{"compound": "monoclinic Ni5Cu7", "space_group": "C2/m, monoclinic", "system": "nickel-site platinum (PtNi) (next to 10 Cu and 2 Ni), sublattice concentration 1/15", "method": "r2SCAN meta-GGA", "substitution energy [eV]": -0.61}